DFT results

With r²SCAN+rVV10, we obtain for polar Pca2₁ orthorhombic Hf₀.₅Zr₀.₅O₂ (lattice-matched to the polar phase's (001) plane under -3% biaxial strain, own minimum-energy orientation, cation disorder from a single Hf₁₆Zr₁₆O₆₄ SQS) an effective coordination number around Hf of 6.8, a mean bond length around Hf of 2.125 angstrom, an effective coordination number around Zr of 6.8, a mean bond length around Zr of 2.137 angstrom, an effective coordination number around O of 3.4 and a mean bond length around O of 2.129 angstrom.